- Ta2PtTe6 (C2/m, No. 12), P = 1 GPa: vdW-DF density of states within about 0.2 eV of the Fermi energy 0.444 states/eV per atom
- FeRuLa2Si4 (Amm2, No. 38): PBEsol density of states within about 0.2 eV of the Fermi energy 0.565 states/eV per atom
- CeNi (Cmcm): HSE06 density of states within about 0.2 eV of the Fermi energy 0.742 states/eV per atom, Fermi velocity averaged over the Fermi surface 2.938 10⁵ m/s
- Sn7Au2Ca (I4/mmm, No. 139), ε = +2.25% along [001], all other strain components zero: PBEsol density of states within about 0.2 eV of the Fermi energy 0.487 states/eV per atom, uniaxial stress (tension positive) 1.422 GPa
- B2 HfRu (Pm-3m): LDA density of states within about 0.2 eV of the Fermi energy 0.243 states/eV per atom, Fermi velocity averaged over the Fermi surface 7.245 10⁵ m/s
- Pd2V (Immm, No. 71): HSE06 density of states within about 0.2 eV of the Fermi energy 0.625 states/eV per atom, Fermi velocity averaged over the Fermi surface 5.413 10⁵ m/s
- Co4RuZr (F-43m, No. 216), biaxial ε∥ = +2%, (001) plane: r2SCAN density of states within about 0.2 eV of the Fermi energy 0.970 states/eV per atom, spin polarization near EF -50.82 %, maximum atom-resolved spin moment 1.766 Bohr magnetons
- Ni4Cd3Al (I4/mmm): r2SCAN density of states within about 0.2 eV of the Fermi energy 0.573 states/eV per atom
- ordered ScSe0.2S0.8 (Immm, No. 71), -1.5% axial strain in the [100] direction: PBEsol density of states within about 0.2 eV of the Fermi energy 0.530 states/eV per atom, strain energy Es 1.292 meV/atom, uniaxial stress (tension positive) -1.555 GPa
- NbSi3C2Ge2 (P-4m2): HSE06 (remark: doubtful) density of states within about 0.2 eV of the Fermi energy 0.285 states/eV per atom
- Al3Cu2CoTaScLi (Pm, No. 6): PBEsol density of states within about 0.2 eV of the Fermi energy 0.710 states/eV per atom
- Zn5Ag (P4/mmm, No. 123): HSE06 density of states within about 0.2 eV of the Fermi energy 0.229 states/eV per atom, E − E(P-62m) 51.69 meV/atom